- Sn at the [1-10] Σ11 (113) symmetric tilt grain boundary in bcc Mo, substituting on the most compressed Mo site, one solute atom per 0.99 nm²: r²SCAN (remark: this method missed its lab check) E_seg relative to a substitutional site in bulk Mo (negative if bound) -0.30 eV